Calculated properties

* the reaction SiH3CH3* → SiH2CH3* + H* on Si-terminated PtSi(011) (axes b < a < c) precovered with 3.8 CH3 per nm², 1.58 nm² cell: optB88-vdW//rev-vdW-DF2 (remark: the same calculation in rev-vdW-DF2 missed its lab check on clean surfaces' barriers; it binds differently on the clean surface) coverage-induced shift of the transition-state energy from its clean-surface value, both relative to the gas phase 0.14 eV
* first intermediate in the aqueous cleavage of the Si-N bond of Si(OSiH3)2(NH2)-NHSiH3 (a cluster model of silicon oxynitride) by F⁻ with NH4⁺, 3 further explicit waters, etchant at 1 mol/L, its parts already together, associative path; at this point: adduct: ωB97M-V/SMD//B3LYP-D4 Si-N Wiberg bond order (bond to the leaving group) 0.75, IAO charge on the central Si atom 1.80 e, q_IAO(leaving N) -1.18 e, new-bond Si–F Wiberg index 0.41
* gas-phase abstraction SiH(N(CH3)2)3 + Cl → Si(N(CH3)2)3 + HCl: ωB97M-V//ωB97X-D3(BJ) heat of reaction ΔH at 298 K -30.3 kJ/mol, ΔG_r at 1 bar and 100 °C -45.7 kJ/mol, ΔG_r at 1 bar and 200 °C -49.6 kJ/mol, ΔG_r at 1 bar and 300 °C -53.4 kJ/mol, ΔG_r at 1 bar and 400 °C -57.0 kJ/mol
* La-doped m-HfO₂ (P21/c, 12.5% cation substitution, 3.12% of O sites vacant for charge compensation, dopants filling successive cation planes normal to the polar-phase c axis), stress-free, Hf28La4O62 cell: r²SCAN+rVV10 average dynamical charge of La, Born (transverse) 4.28 e, average dynamical charge of Hf, Born (transverse) 5.10 e, average dynamical charge of O, Born (transverse) -2.58 e
* amorphous phase of In-Ga-Zn-O with 2:3:1 cation stoichiometry, Zn atom (neighbours O at 1.93, 1.95 and 2.18 Å; H at 1.60 Å; nearest metal Zn at 2.82 Å; 1.6 Å from the defect) at interstitial H (charge -1; as H on metal; nearest metals Zn at 1.6 Å, Zn at 1.8 Å, In at 2.6 Å, Ga at 3.1 Å and Ga at 3.4 Å): HSE06 ΔSCF on r²SCAN geometries (remark: not checked against measurements; a learned potential made the glass; usually not the lowest form at this charge; includes a lasting rearrangement of the glass; without the cell's charged background, about 0.2 eV higher per unit of positive charge) Zn 2p core-level shift (CLS) from the mean Zn binding energy in the pristine film 0.70 eV
* Mo(110)/monoclinic HfO₂(010)/Mo(110) with an excess of 5.6 O atoms nm⁻², O atom (bonded to 3 Hf at 2.07 to 2.13 Å; 2.3 Å from the defect's centre; 3.7 Å into the monoclinic HfO2(010) from the electrode's outer plane) at an O vacancy (1.7 Å into the monoclinic HfO2(010) from the electrode's outer plane) in a stack: LAK ΔSCF on r²SCAN geometries (remark: atoms' shifts narrowly missed their lab check; one small model of the interface; the shift's zero is unsure by a few tenths of an eV) O 1s binding energy shift referenced to the average in defect-free monoclinic HfO₂(010) at 3–5.5 Å from the metal -0.14 eV
* amorphous phase of In-Ga-Zn-O with 1:1:4 cation stoichiometry, O atom (bonded to 1 In, 1 Ga and 1 Zn; 3.93 Å from the defect) at interstitial H (charge +1; as a hydroxyl; nearest metals Zn at 2.3 Å, Ga at 2.6 Å, Ga at 2.7 Å, In at 2.9 Å and Zn at 2.9 Å): DFT-r2SCAN (remark: such values missed their lab check; a learned potential made the glass) NQCC C_Q for ¹⁷O 4.93 MHz, asymmetry η_Q of the quadrupole coupling tensor 0.11
* O vacancy near the interface of HfO₂/SiO₂ on Si(110), 2.0 Å into the amorphous SiO2 from interface 3, the second interface of SiO2 with HfO2, total charge +1, reaction: H in the O vacancy → the vacancy + H on a nearby anion: DFT-r2SCAN (remark: one path at one site in one model; the products have a lower arrangement; only H's modes are counted, with one too many at the saddle; not checked against measurements) ΔE_ZPE‡ (forward, H) 0.013 eV, ΔZPE of the forward barrier for D 0.009 eV, zero-point energy correction to the reverse barrier for hydrogen -0.097 eV, ΔZPE of the reverse barrier with deuterium -0.068 eV, change in reaction energy due to zero-point energy, for hydrogen 0.109 eV, zero-point vibrational energy (ZPVE) correction to the energy of reaction, deuterium case 0.077 eV
* SiO₂(101) (α-cristobalite, 4.9 single silanols/nm²), band of the O-H stretch of weakly hydrogen-bonded OH bonded to Si (one mode per cell) at the reacting site after the step O-HfCl3* + H2Se → O-HfCl2(SeH)* + HCl (earlier: HfCl4 binds at O-H and loses Cl as HCl), 1.6 nm² cell: rev-vdW-DF2 (remark: such values missed their lab check in r2SCAN+rVV10; the product may have lower forms) harmonic vibrational frequency 3266 cm⁻¹
* added rhodium atom in amorphous SiO₂ of normal density made by bond switching, mean over cells' lowest sites: HSE06 on r²SCAN geometries (remark: not checked against measurements; the glass is a bond-switching model) E(2+/+) - E_VBM 1.57 eV, E(+/0) - E_VBM 4.26 eV, E(0/−) - E_VBM 5.74 eV
* a single Co adatom on Mo(110) under 1.5% of biaxial tension: RPBE (remark: the same calculation in r2SCAN+rVV10 missed its lab check on metal adatoms; functionals disagree on its spin) adatom adsorption energy, E_ads = E(slab+atom) − E(slab) − E(atom) -3.958 eV
* thermal ALD of MoSi₂ on Mo/Si-terminated tetragonal MoSi₂(110) from MoF₆, then SiHCl₃, then H₂, doses: 10 Pa for 2 s then 100 Pa for 10 s then 100 Pa for 10 s, with 5 s purges: a mean-field microkinetic model on rev-vdW-DF2 (worse than guessing on published processes) (remark: this model missed its lab check; some by-products' volatility is assumed; saturation is unsure, as dense layers rebuild the surface; by-products leave only because the model's crowding weakens their binding; self-limited growth; the amount may depend on the film's assumed reach) net growth per cycle (GPC) of Mo at 200 °C 1.9 atoms/nm², net growth per cycle (GPC) of Si at 200 °C 3.8 atoms/nm², net growth per cycle (GPC) of Mo at 300 °C 4.4 atoms/nm², net growth per cycle (GPC) of Si at 300 °C 8.7 atoms/nm², net growth per cycle (GPC) of Mo at 400 °C 8.7 atoms/nm², net growth per cycle (GPC) of Si at 400 °C 17 atoms/nm²
* one Nb atom on free-standing monolayer 1T-HfS2 with one S vacancy in the upper face: rev-vdW-DF2 on r²SCAN+rVV10 geometries (remark: the same calculation in r2SCAN+rVV10 missed its lab check) binding energy at the most stable site, relative to the free atom (positive = bound) 5.63 eV, transition-state energy for penetration relative to the free atom -3.24 eV, ΔE_min (ref. adatom on pristine sheet) -0.37 eV, saddle-point energy for permeation through the sheet, relative to an adatom on the pristine sheet 2.03 eV
* NH₃-assisted hydrolysis of the Si–H bond in SiF₃-H in aqueous solution, 3 further explicit waters, etchant at 1 mol/L, associative path: DLPNO-CCSD(T)/CBS//B3LYP-D4 plus ωB97M-V/SMD solvation (remark: this method missed its lab check; the change with temperature is unreliable) per-bond log10 TST rate (rate in s⁻¹) for 1 M etchant at T = 80 °C -2.7
* gas-phase dissociation PdF(acac) → Pd(acac) + F, acac: acetylacetonato: B2GP-PLYP-D3(BJ)//ωB97X-D3(BJ) (remark: not checked against measurements) ΔE_diss(0 K) 3.43 eV
* Ru2 Si1 (space group Pnma), free-standing 0.79 nm diameter [010] nanowire, 15 atoms per repeat, as Ru10Si5: DFT-r2SCAN (remark: magnetic here, unlike the bulk, perhaps spuriously; functionals differ widely on its moments) largest local magnetic moment on any atom 1.51 μB, algebraically smallest magnetic moment on any atom (largest moment defined as positive) -0.24 μB, summed site magnetic moments Σm_i per 15-atom cell 4.69 μB
* bare m-ZrO₂(001) surface, ordered monolayer of the sulfonic acid C6H6O3S (R-SO3H → RSO3* + H*, R = phenyl, H* on a surface anion), 2.48 molecules per nm², 2 per cell: rev-vdW-DF2 (remark: this kind of calculation missed its lab check; such tilts were far too large; includes a rearrangement of the surface) mean chain tilt from the substrate normal 53.5 deg
* Si–Si bond scission in Si(OH)₃-Si(OH)₃ (Si cluster model) by aqueous HF₂⁻, 3 further explicit waters, etchant at 1 mol/L, associative path: ωB97M-V/SMD//B3LYP-D4 (remark: this method missed its lab check) ΔG(separated reactants → product complex) at 25 °C -141.6 kJ/mol
* gas-phase dissociative ionization e⁻ + Si(OMe)3(dmp) → Si(OMe)2(dmp)⁺ + OCH3 + 2 e⁻, dmp: 3-dimethylaminopropyl: B2GP-PLYP-D3(BJ)//ωB97X-D3(BJ) (remark: not checked against measurements) thermodynamic energy threshold E_thr at 0 K 8.63 eV
* [Co(C₆H₅N₃)₂(H₂O)₄]²⁺(aq), octahedral, quartet, ligand bound by 2 ring N, protonated at ring N ×2; ligand, in any protonation state: benzotriazole: ωB97M-V/SMD//B3LYP-D4 with no outer waters HOMO level -9.241 eV, LUMO energy level (E_LUMO, potentially a diffuse state) 0.067 eV, continuum solvation energy -717.2 kJ/mol, electric dipole moment μ (centre-of-mass origin) 11.24 D
* rhombohedral lanthanum aluminium oxide, Mn incorporated on the Al sublattice, in the growth that favours it most, with chemical potentials relative to the elements of 0 eV for Mn and -2.87 eV for Al: r²SCAN with HSE06 band edges (remark: a lower state may be missing; not checked against measurements) charge-state +4 formation energy (E_F at the VB maximum) -2.43 eV
* Si(111) with a single chlorine atom chemisorbed on each first-layer silicon atom, etch step (*Si)3SiCl + H2O(g) → (*Si)3Si(OH) + HCl(g) (H2O replacing Cl), 1.15 nm² cell: rev-vdW-DF2//r²SCAN+rVV10 (remark: not checked against measurements) initial-state adsorption energy E_ad (negative for binding) -0.11 eV, reaction energy ΔE_r (free reactants → free products) 0.14 eV, relative energy of the adsorbed product state (separated reactants = 0) -0.12 eV, energy required to desorb the volatile reaction product 0.25 eV
* MoC (molybdenum monocarbide) (space group P6̄m2), dissolved Pt, rich limits set by the pure elements or spontaneous vacancies, ignoring other compounds: DFT-r2SCAN (remark: not checked against measurements) equilibrium activation energy for diffusion by the interstitial mechanism, relative to its most stable site (Mo-rich limit) 8.68 eV, equilibrium activation energy for diffusion by the interstitial mechanism, relative to its most stable site (C-rich limit) 9.11 eV
* hydroxyl-covered anatase TiO₂(001) with a terminal OH density of 4.7 × 10¹⁴ cm⁻², surface O atom (bonded to Ti; accepting an H bond from N, accepting 2 H bonds from O; 0.2 Å below the adsorbate-free surface's top heavy atom) beside reacted SiMe3(NEt2) (turned into C7H20NSi (with H from the slab, with no bond to the surface)), coverage 0.78 per nm²: HSE06 ΔSCF on r²SCAN+rVV10 geometries (remark: its lab check passed, but had no case like this; the real surface's full reconstruction is left out; other products may be lower) binding energy E_b of the oxygen 1s level with respect to the vacuum level of the surface without adsorbates (calibrated to one measured line) 535.28 eV, XPS chemical shift of O 1s from the substrate component -0.47 eV
* α-phase Ga₂O₃ (space group R-3c) with 6.25% of the Ga atoms replaced by Mo (2.6×10²¹ cm⁻³), periodic array of neutral dopants, at the undoped r2SCAN lattice: DFT-r2SCAN (remark: not checked against measurements) mean linear eigenstrain of the cell 0.557 %, eigenstrain along the c axis 0.510 %, eigenstrain perpendicular to the c axis 0.580 %, dopant lattice expansion coefficient β = (Δa/a)/N 2.15 Å3, calculated ΔE_g from dopant-induced strain only -0.188 eV
* amorphous Al₂O₃ with 7.2 F atoms/nm², C atom (bonded to 2 H, C and Ga; one of 2 alike) of intact adsorbed GaEt3, coverage 0.90 per nm²: PBEsol ΔSCF on r²SCAN+rVV10 geometries (remark: its lab check passed, but had no case like this; one small patch, and a learned potential made the glass; the surface is metastable, as it has a lower form; a bond of the surface opens) binding energy E_b of the carbon 1s level with respect to the vacuum level of the surface without adsorbates (calibrated to one measured line) 289.96 eV
* IrO₂ (iridium(IV) oxide) (space group P4₂/mnm), dissolved Fe, rich limits set by the pure elements or spontaneous vacancies, ignoring other compounds: RPBE on r²SCAN geometries (remark: not checked against measurements) equilibrium activation energy for diffusion by the interstitial mechanism, relative to its most stable site (Ir-rich limit) 3.87 eV, equilibrium activation energy for diffusion by the interstitial mechanism, relative to its most stable site (O-rich limit) 5.70 eV
* Al(CH3)2 adsorbed on Al-terminated RuAl(100) precovered with 1.9 dmbd per nm², 1.61 nm² cell, dmbd: 2,3-dimethylbutadiene: RPBE//rev-vdW-DF2 (remark: the same calculation in rev-vdW-DF2 missed its lab check on clean surfaces; the program warned about an electronic state) E_f [reference phases: Al(s), CH₄(g), H₂(g)] 1.74 eV
* amorphous In-Zn oxide (In:Zn = 1:2), O atom (bonded to 1 In and 3 Zn; 2.99 Å from the defect) at an O vacancy holding two H (charge +2; as one H on metal and a hydroxyl; the missing O was bonded to 2 In and 2 Zn; nearest metals Zn at 1.9 Å, In at 2.4 Å, Zn at 2.7 Å, In at 2.7 Å and Zn at 3.1 Å): DFT-r2SCAN (remark: such values missed their lab check; a learned potential made the glass) NQCC C_Q for ¹⁷O -3.71 MHz, asymmetry η_Q of the quadrupole coupling tensor 0.46
* monoclinic HfO2 (space group P21/c), Sn on Hf's site next to Ti on Hf's site, charge +1, spin 1/2, about C1 symmetry, nucleus: O with 1 Sn at 2.03 Å and 2 Hf at 2.07 to 2.18 Å, 2.8 Å from the atom with the most spin: PBEsol on HSE06 geometries isotropic hyperfine interaction with the oxygen-17 nucleus -2.55 MHz, ¹⁷O dipolar hyperfine coupling T (A∥ = a_iso + 2T) -8.15 MHz, C_Q(¹⁷O) -3.58 MHz, atomic spin population (Voronoi partitioning) 0.051 electrons
* gas-phase dissociative ionization e⁻ + VCp(OH) → VCp + OH⁺ + 2 e⁻: r²SCAN-D4//ωB97X-D3(BJ) (remark: not checked against measurements) thermodynamic energy threshold E_thr at 0 K 18.40 eV
* MgZnO₂ (Pmc21) with 12.5% of the Mg sites occupied by Mo (2.6×10²¹ cm⁻³), ordered alloy, periodic array of neutral dopants, at the undoped r2SCAN lattice, site symmetry 1, no spin-orbit coupling: HSE06 on r²SCAN geometries (remark: not checked against measurements; the host is distorted throughout the cell; another form is close in energy, and other methods may prefer it) calculated ⟨E⟩ of the 3rd-lowest majority-spin impurity band in the gap w.r.t. the valence band top 2.64 eV, calculated bottom of the third-lowest majority-spin impurity band in the gap (above the valence band edge) 2.39 eV, calculated top of the third-lowest majority-spin impurity band in the gap (above the valence band edge) 2.71 eV, occupancy of the 3rd-lowest majority-spin in-gap impurity band 100 %, share on Mo of the third-lowest majority-spin impurity band in the gap 43 %, share on Mo's neighbors of the third-lowest majority-spin impurity band in the gap 17 %